Calculated properties

According to r2SCAN+D4, ScSi3Te6 [R3] has a mass per unit volume of 4.97 g/cc, an energy relative to competing phases of 77 meV per atom and a total density of states (TDOS) at E<sub>F</sub> of 0.48 per eV per atom.